Simulation summary

formula, space group, method, bandwidth of hyperbolic dispersion [eV], average interband dielectric loss factor ε″ over the 800–2500 nm band
PdPtCuAl, Pmmm, r2SCAN, 0.00, 40